First-principles data

Calculations on the gas-phase dissociative electron attachment e⁻ + CoCp(C2H4)2 → Co(C2H4)2⁻ + Cp with PBE0-D3(BJ)//ωB97X-D3(BJ) (remark: not checked against measurements; the double hybrid and the other functionals disagree) yield a thermochemical threshold at 0 K of 2.27 eV.